Calculated properties

At the r2SCAN with semicore states level, an In atom (bonded to 6 O at 2.07 to 2.51 Å) in InGaZnO4 (amorphous, quench rate = 3 K/ps) (defect-free, melt-quenched sample 2) (remark: such values missed their lab check, which had only other elements; a learned potential made the glass) shows a quadrupole coupling C_Q of ¹¹⁵In of -292 MHz. At the LAK on r2SCAN geometries level, an In atom (neighbours O at 2.06, 2.13, 2.13, 2.23 and 2.51 Å; H at 1.79 Å; nearest metal In at 3.16 Å; 1.79 Å from the defect) at interstitial H (charge -1; as H on metal; nearest metals In at 1.8 Å, In at 1.9 Å, In at 2.8 Å, In at 2.9 Å and In at 3.5 Å) in In2O3 (amorphous) (remark: such values missed their lab check, which had only other elements; a learned potential made the glass; usually not the lowest form at this charge) shows a quadrupole coupling C_Q of ¹¹⁵In of -192 MHz and a field-gradient asymmetry η of 0.82. At the LAK on r2SCAN geometries level, an In atom (bonded to 5 O; 3.45 Å from the defect) (the higher in coupling of 2 such) at an O vacancy holding one H (charge -1; as H on metal; the missing O was bonded to 2 In and 1 Ga; nearest metals In at 2.0 Å, In at 2.0 Å, In at 3.4 Å, In at 3.4 Å and In at 3.5 Å) in amorphous In-Ga oxide (In:Ga = 3:1) (remark: such values missed their lab check, which had only other elements; a learned potential made the glass; metals trap two of the electrons, and in HSE06 such forms are almost never as stable as charge +1) shows a quadrupole coupling C_Q of ¹¹⁵In of 274 MHz. According to r2SCAN, an In atom (bonded to 6 O; 3.67 Å from the defect) at an O vacancy holding one H (charge -1; as H on metal; the missing O was bonded to 2 In, 1 Ga and 1 Zn; nearest metals Ga at 1.9 Å, Zn at 1.9 Å, In at 2.1 Å, In at 2.3 Å and In at 3.7 Å) in amorphous mixed oxide of indium, gallium and zinc in the atomic proportions 3:1:2 (remark: such values missed their lab check, which had only other elements; a learned potential made the glass; metals trap two of the electrons, and in HSE06 such forms are almost never as stable as charge +1) has a quadrupole coupling C_Q of ¹¹⁵In of 126 MHz and a field-gradient asymmetry η of 0.54.